Simulation summary

## ordered LiCl₀.₅I₀.₅ (R-3m), -3.6% biaxial strain in the (10-10) plane, other dimensions held
DFT-LDA results
static dielectric constant: 11.5

## GeWO5 (I4mm), at 1.5 GPa
GGA-PBEsol results
change in volume: -1.079 %

## Sr2FeVO6 (P4/mmm)
GGA-PBEsol results
density of states within about 0.2 eV of the Fermi level: 0.266 states/eV per atom
spin polarisation near the Fermi level: -32.80 %
largest spin moment on one atom: 2.642 μB

## Ge₂PBr, 2D sheet
GGA-PBE results
ionization potential: 5.50 eV